Simulation summary

- wurtzite ZnO doped with Ge (2.08% of cation sites), charge-compensated by cation vacancies (2.08% of cation sites), stress-free, one quasi-random Zn46GeO48 cell: DFT-LDA (remark: not checked against measurements) lattice constant a 3.190 Å, c 5.149 Å
- bixbyite indium oxide, C–Ga defect pair (C<sub>O</sub>–Ga<sub>In</sub>), charge +3, spin 1/2, on the In site with 6 O at a mean 2.19 Å, about C1 symmetry, nucleus: In with 5 O at 2.08 to 2.19 Å, 4.11 Å from the atom with the most spin: HSE (remark: probably depends on the cell's size; the isotropic part lacks core polarization) indium-115 isotropic HFC constant 610 MHz, axial component of the ¹¹⁵In hyperfine tensor, (A∥ − a<sub>iso</sub>)/2 9.99 MHz
- [Mn(C<sub>5</sub>H<sub>7</sub>O<sub>2</sub>)(H<sub>2</sub>O)<sub>4</sub>]²⁺ complex in water, octahedral, quintet, ligand bound by 2 carbonyl O; ligand, in any protonation state: acetylacetonate: ωB97M-V/SMD//B3LYP-D4 with no outer waters orbital energy of the HOMO -9.672 eV, LUMO energy (may be a diffuse state) -1.869 eV, ΔG<sub>solv</sub> (implicit solvent) -847.8 kJ mol⁻¹, dipole moment about the center of mass 12.66 D
- the reaction Hf(HN(CH3)2)(N(CH3)2)2N* → Hf(N(CH3)2)2N* + HN(CH3)2* on Hf/N-terminated HfN(100): RPBE//rev-vdW-DF2 (remark: this method puts whole depositions too far uphill) reaction energy at infinite separation of the adsorbed species 0.28 eV